DFT results

1. the reaction BHBr* → BH* + Br* on Mo(110): optB88-vdW//rev-vdW-DF2 (remark: not checked against measurements) reaction energy E_rxn, non-interacting separate adsorbates -0.93 eV
2. FSG (SiOF) with 7 at.% F (modeled as Si₃₆F₈O₆₈), reaction Si-F + HCl → Si-Cl + HF of one molecule with one Si-F bond, one bond (1.58 Å) selected as representative, nearest neighbors of the attacked Si: F 1.58 Å, O 1.60 Å, O 1.60 Å, O 1.63 Å, leaving F bonded to 1 Si: r2SCAN+rVV10 (remark: this method missed its lab check on reaction energies; the glass is a bond-switching model) reaction energy (relative to the gas-phase molecule and pristine glass, by-product in the gas phase, negative if exothermic) 0.60 eV
3. otherwise H-passivated Si(001)-2×1 surface, reaction SiH2Cl* + H* → SiH2* + HCl(g) (elimination from an adsorbed fragment; the group's Cl leaves with the other site's H, and its Si atom bonds to that site) at neighbouring atoms of two dimers in one row (Si-SiH2Cl and Si-H), 2.36 nm² slab cell: ωB97M-V//r2SCAN+rVV10 (remark: not checked against measurements) E_rxn to fully separated products 2.17 eV, ΔE_rxn (adsorbed products, before desorption) 1.97 eV, E_des of the gaseous product 0.20 eV
4. C₂H₅(a) → C₂H₄(a) + H(a) on the Co(0001) facet: RPBE//rev-vdW-DF2 (remark: not checked against measurements) reaction energy E_rxn, non-interacting separate adsorbates -0.24 eV
5. amorphous SiO2 with 4.1 OH per nm², reaction O-[C4H12NSi]* + HfCp(OMe)3 → O-Hf(C5H5)(OMe)2* + [C4H12NSi]OMe (HfCp(OMe)3 = (cyclopentadienyl)trimethoxohafnium) at a full inhibitor layer of bis(dimethylamino)dimethylsilane (bound by SiMe2(NMe2)2 + H* → SiC4H12N* + C2H7N; 2.1 per nm²), 1.45 nm² cell: HSE06-D3(BJ)//r2SCAN+rVV10 (remark: not checked against measurements; one patch of a glass that a learned potential made; the slab has a lower form) final-state energy with products adsorbed, relative to reactants at infinite separation 0.16 eV
6. Ru(OH)F₄* + H* -> RuF₄* + H₂O* on Ru (0001): RPBE//rev-vdW-DF2 (remark: this method puts whole depositions too far uphill) reaction energy E_rxn, non-interacting separate adsorbates 0.27 eV
7. CHNH* → CH* + NH* step on the Si-terminated ZrSi₂(021) slab (bulk axes ordered c < a < b): RPBE//rev-vdW-DF2 (remark: not checked against measurements) reaction energy E_rxn, non-interacting separate adsorbates -1.08 eV
8. reaction Al(CH3CH(CH2)CH3)(CH3CH(CH3)O)* → Al(CH3CH(CH2)CH3)* + CH3CH(CH3)O* on Al-terminated Al3Ti(110): rev-vdW-DF2 (remark: this method puts whole depositions too far uphill) reaction energy E_rxn, non-interacting separate adsorbates 0.39 eV
9. formation of cyclo[CH₂CH₂CH₂CH₂CH]* and H* from cyclo[CH₂CH₂CH₂CH₂CH₂]* on the Si termination of tetragonal MoSi₂(112): rev-vdW-DF2 (remark: not checked against measurements) reaction energy E_rxn, non-interacting separate adsorbates -0.81 eV
10. SiH₃Br(a) → SiH₃(a) + Br(a) on the W(110) facet: r2SCAN+rVV10//rev-vdW-DF2 (remark: not checked against measurements) reaction energy E_rxn, non-interacting separate adsorbates -1.10 eV
11. amorphous Si3N4 with 4.3 NH2 and 4.3 NH per nm², reaction EtOH → OEt* + H* (by O-H scission, opening one of the surface's Si-N bonds; EtOH = ethanol), 1.16 nm² cell: HSE06-D3(BJ)//r2SCAN+rVV10 (remark: not checked against measurements; its edge-sharing tetrahedra may be unusually reactive; one patch of a glass that a learned potential made; the slab has a lower form) reaction energy with the products still adsorbed and the surface annealed, referenced to the separated reactants -0.98 eV
12. non-crystalline Hf₂Si₂O₅N₂, reaction Hf-O + HF → Hf-F + H-O of one molecule with one Hf-O bond, one scissile bond of 2.02 Å selected for a low-lying transition state, with 6 O around the target Hf and 2 Hf around the leaving O, whose other bond is at 104° to it: rev-vdW-DF2 on r2SCAN+rVV10 geometries (remark: the same calculation in r2SCAN+rVV10 missed its lab check on reaction energies; a learned potential made the glass; other bonds change too; the search is unsure in glasses with a metal; the molecule falls apart with no barrier; the attacked bond doesn't fully break; includes a lasting rearrangement of the glass) ΔEr with respect to the isolated gas molecule and the empty glass host (exothermic if < 0) -1.79 eV